Computed values

PBEsol, with HSE06's band energies predicts that chalcopyrite-type ZGP has a weighted electron mobility, the mobility times the density-of-states mass to the power 3/2 of 400 cm²/(V s) and an electron mobility along c of 490 cm²/(V s).

an independent-particle absorption spectrum (r2SCAN, shifted to G0W0's gap) predicts that InGa3N4 [Cm] has a photon energy at which absorption reaches 1 per μm of 2.42 eV, a calculated height of the onset of absorption above the band gap of 0.08 eV, a birefringence at 589 nm of 0.035 and a refractive index at 589 nm of 2.44.

DFT-HSE06 gives NaPt2Se3 [P6_3mc, #186] a lattice thermal conductivity in its best direction at 300 K by the Boltzmann equation in HSE06 of 3.41 W/(m K).

r2SCAN+U predicts that Cu6TiO8 [I422, #97] has a volume of 12 Å³ per atom.

DFT-r2SCAN predicts that CuAl2AsSe2 [I-4m2] (temperature: 300, grain: 1) has a lattice thermal conductivity along c at 300 K by the Boltzmann equation in r2SCAN of 4.58 W/(m K).

r2SCAN, of the electrons alone, at long wavelengths predicts that Sm3GaO6 [Cmc2_1, #36] has a birefringence of 0.034 and a refractive index of 1.991.

r2SCAN+rVV10 gives Sc3PbC [Pm-3m, #221] a bulk modulus of 106 GPa.

DFT-r2SCAN gives Sc3RhSi3 [Pnma, #62] (remark: the magnetic order is undecided) a magnetic moment of 0.0 μB per atom.

DFT-r2SCAN predicts that Ba6IrO2 [C2/c, #15] has a volume of 44 Å³ per atom.

r2SCAN, with independent particles predicts that La2Pt3P [R-3m, #166] has a film's extinction coefficient k at 365 nm of 2.23 and a film's refractive index n at 365 nm of 2.43.

DFT-HSE06 predicts that CaSnF4 [P4/mmm, #123] has a magnetic moment of 0.0 μB per atom.

r2SCAN+rVV10 gives Mg2CdTeS2 [Cmc2_1, #36] a magnetic moment of 0.0 μB per atom.